Calculated properties

When an intermediate of the gas-phase ligand exchange Mo(N(CH3)2)4 + SiH2I2 → Mo(N(CH3)2)3I + SiH2IN(CH3)2 (on the singlet surface, new bonds made with the old ones still present) is calculated with ωB97X-V, the Mo-N distance (bond that the reaction breaks) is 2.27 Å, the Mo-N Mayer bond order (bond that the reaction breaks) is 0.35, the Si-I distance (bond that the reaction breaks) is 2.53 Å, the Si-I Mayer bond order (bond that the reaction breaks) is 0.90, the Mo-I distance (bond that the reaction forms) is 3.11 Å and the Mo-I Mayer bond order (bond that the reaction forms) is 0.39.